At the MACE-MPA-0 (machine-learned potential) level, orthorhombic In4N2SbAs (space group Pmm2) ((1+1) SL) shows a shear modulus (Hill average) of 16.59 GPa, a Young's modulus (Hill average) of 45.99 GPa, a Poisson's ratio (Hill average) of 0.386, a longitudinal speed of sound in a polycrystal of 3.805 km/s, a transverse speed of sound in a polycrystal of 1.638 km/s and an elastic Debye temperature of 193.8 K. According to MACE-MPA-0 (machine-learned potential), orthorhombic Au4Na2KCs (space group Pmmm) ((1+1) SL) has a shear modulus (Hill average) of 9.04 GPa and a Young's modulus (Hill average) of 23.14 GPa. According to DFT (LDA), zinc-blende GaAs has a shear modulus (Hill average) of 44.46 GPa, a Young's modulus (Hill average) of 111.6 GPa, an elastic constant C11 of 117.1 GPa, an elastic constant C12 of 55.48 GPa, an elastic constant C44 of 56.83 GPa and a Poisson's ratio (Hill average) of 0.255. Experimentally, it has a shear modulus of 47 GPa (polycrystal, 298 K), a Young's modulus of 119 GPa (single crystal), a C11 of 118.77 GPa (β-ZnS type, single crystal, 298 K), a C12 of 53.8 GPa (cubic, single crystal), a C44 of 59.4 GPa (zincblende, single crystal, pure) and a Poisson's ratio of 0.23. According to SevenNet-l3i5 (machine-learned potential), monoclinic VTiGe2Si2 (space group P2) ((2+2) SL) has a shear modulus (Hill average) of 63.65 GPa and a Young's modulus (Hill average) of 165.9 GPa. At the MACE-MPA-0 (machine-learned potential) level, rhombohedral GaAlIn2O6 (space group R3) shows a shear modulus (Hill average) of 81.32 GPa, a Young's modulus (Hill average) of 210.1 GPa, an elastic constant C11 of 320.3 GPa, an elastic constant C12 of 146.1 GPa, an elastic constant C13 of 91.98 GPa and an elastic constant C33 of 241.4 GPa. According to MACE-MPA-0 (machine-learned potential), Al3P2As (space group Cm) has a shear modulus (Hill average) of 38.19 GPa, a Young's modulus (Hill average) of 100.1 GPa, a highest zone-centre vibration of the computed cell of 419.0 cm⁻¹, a Poisson's ratio (Hill average) of 0.311, a Vickers hardness (empirical estimate) of 5.766 GPa and a longitudinal speed of sound in a polycrystal of 7.070 km/s. At the PET-MAD-S 1.6 (machine-learned potential) level, Mg6SSe5 (space group Cm) shows a shear modulus (Hill average) of 17.57 GPa, a Young's modulus (Hill average) of 47.08 GPa, a highest zone-centre vibration of the computed cell of 350.9 cm⁻¹, a Poisson's ratio (Hill average) of 0.340, a longitudinal speed of sound in a polycrystal of 4.846 km/s and a transverse speed of sound in a polycrystal of 2.389 km/s. At the PET-OMAD-S (machine-learned potential) level, monoclinic AlGaSbAs (space group Pm) ((1+1) SL) shows a shear modulus (Hill average) of 32.30 GPa, a Young's modulus (Hill average) of 81.23 GPa, a Poisson's ratio (Hill average) of 0.257, a Vickers hardness (empirical estimate) of 4.877 GPa, a longitudinal speed of sound in a polycrystal of 4.571 km/s and a transverse speed of sound in a polycrystal of 2.612 km/s. At the EAM (force field) level, PtAg2Au2 (space group P2/c) (2 + 2 superlattice) shows a shear modulus (Hill average) of 35.97 GPa, a Young's modulus (Hill average) of 99.93 GPa, a Poisson's ratio (Hill average) of 0.389, a longitudinal speed of sound in a polycrystal of 3.477 km/s, a transverse speed of sound in a polycrystal of 1.482 km/s and an elastic Debye temperature of 196.6 K. According to SevenNet-0 (machine-learned potential), SnPbGeSi (space group P-4m2) (2 + 2 superlattice) has a shear modulus (Hill average) of 13.44 GPa, a Young's modulus (Hill average) of 37.05 GPa, an elastic constant C11 of 68.02 GPa, an elastic constant C12 of 39.08 GPa, an elastic constant C13 of 43.37 GPa and an elastic constant C33 of 68.29 GPa. At the DFT-PBE level, trigonal Bi2AuAgBa2 (space group P-3m1) ((2+2) SL) shows a shear modulus (Hill average) of 21.12 GPa, a Young's modulus (Hill average) of 53.01 GPa, a Poisson's ratio (Hill average) of 0.255, a longitudinal speed of sound in a polycrystal of 2.813 km/s, a transverse speed of sound in a polycrystal of 1.614 km/s and an elastic Debye temperature of 164.7 K. At the PET-OMat-S (machine-learned potential) level, CoPtNi2 (space group P2/m) shows a shear modulus (Hill average) of 100.8 GPa and a Young's modulus (Hill average) of 254.7 GPa. At the EAM (force field) level, orthorhombic PdNiCo6 (space group Pmm2) ((1+1) SL) shows a shear modulus (Hill average) of 60.03 GPa, a Young's modulus (Hill average) of 162.1 GPa, a Poisson's ratio (Hill average) of 0.350, a longitudinal speed of sound in a polycrystal of 5.306 km/s, a transverse speed of sound in a polycrystal of 2.549 km/s and an elastic Debye temperature of 376.3 K. At the MEAM (force field) level, tetragonal CoFeMn (space group I4mm) shows a shear modulus (Hill average) of 56.49 GPa, a Young's modulus (Hill average) of 153.0 GPa, an elastic constant C11 of 269.3 GPa, an elastic constant C12 of 103.2 GPa, an elastic constant C13 of 154.2 GPa and an elastic constant C33 of 216.3 GPa. At the PET-OMAD-S (machine-learned potential) level, tetragonal AlGaAg2Se4 (space group I-4) shows a shear modulus (Hill average) of 14.09 GPa, a Young's modulus (Hill average) of 39.11 GPa, an elastic constant C11 of 73.87 GPa, an elastic constant C12 of 53.89 GPa, an elastic constant C13 of 50.18 GPa and an elastic constant C33 of 67.21 GPa. According to EAM (force field), monoclinic Ni4PtPdCo2 (space group P2/m) ((1+1) SL) has a shear modulus (Hill average) of 63.25 GPa and a Young's modulus (Hill average) of 170.2 GPa.